Calculated properties

At the rev-vdW-DF2 level, Si(CH3)3(OC(CF3)(CHC(CF3)(O))) adsorbed on Ir(111) shows a longest intra-adsorbate C-F bond length of 1.37 Å.